Simulation summary

[HSE06] GaBN2 (P-4m2) (remark: doubtful: the cell and its end members may not have kept one structure): ΔE_mix vs. F-43m GaN and F-43m BN = 364.1 meV per atom
[PBEsol] Ga3BN4 (P-43m): ΔE_mix vs. F-43m GaN and F-43m BN = 191.4 meV per atom